Simulation summary

ε-TiO, Ga_Ti center (6-fold site), 1 out of 18 | r2SCAN | unit-cell edge length a: 4.975 Å | lattice parameter c: 2.915 Å | ⟨d_NN⟩ (dopant site, 6-fold coordination): 2.254 Å | atomic volume change ΔΩ/Ω_0: 1.521 %
LiNO3 [C2/c, No. 15], F_O center, 1 out of 18 | PBEsol (remark: doubtful: it relaxed to a cell whose proportions differ from the given one's by over 8%) | calculated width of the largest electronic gap close to E_F: 1.211 eV | calculated HOMO-LUMO energy gap ΔE_HL: 1.029 eV